{"compound": "monoclinic Sm2(C4O4)3·4H2O", "space_group": "P21/c, #14", "method": "r2SCAN+rVV10", "atomic volume [Å³/atom]": 10.1}
{"compound": "monoclinic Ni6OF11", "space_group": "Cm, #8", "method": "r2SCAN+U", "C46 [GPa]": 15.9}